Crystal, System, Method, Remark, Electric quadrupole coupling constant C_Q of the O-17 nucleus [MHz]
melt-quenched amorphous InGaZnO4 (quench rate 270 K/ps), "O atom (bonded to 3 In and 1 Ga; to 2 In and 1 Ga without the defect; 3.25 Å from the defect) at an O vacancy (charge +2; the missing O was bonded to 2 In and 1 Ga; nearest metals In at 2.6 Å, In at 2.6 Å, Zn at 2.8 Å, In at 2.9 Å and Ga at 3.1 Å)", LAK on r2SCAN geometries, such values missed their lab check; a learned potential made the glass, 3.90